Compound & Case & Theory & Remark & Free energy of the pre-reaction complex with respect to the isolated reactants at 25 °C [kJ mol⁻¹] & Relative Gibbs energy of TS1 (Ge-O bond forming and H transfer, 25 °C, separated reactants taken as zero) [kJ mol⁻¹] & Gibbs energy change from the separated reactants to the first intermediate (adduct) at 25 °C [kJ mol⁻¹] & Gibbs free energy of the second transition state (H transfer) relative to the separated reactants at 25 °C [kJ mol⁻¹] & Relative Gibbs energy of the adduct INT2 (25 °C, separated reactants as zero) [kJ mol⁻¹] & Gibbs free energy of TS3 (Ge-O bond cleavage) relative to the separated reactants at 25 °C [kJ mol⁻¹] \\
\hline
aqueous cleavage of the Ge-O bond of Ge(OH)2F-OSiH3 (a cluster model of SiGe's oxide) by H2O2 (keeping its O-O bond) & explicit solvation by 3 further H2O, 1 mol dm⁻³ etchant, by an associative mechanism & LC-ωPBE-D3(BJ)/SMD//B3LYP-D4 & this method missed its lab check & 24.0 & 37.6 & 29.5 & 43.8 & 44.5 & 58.0 \\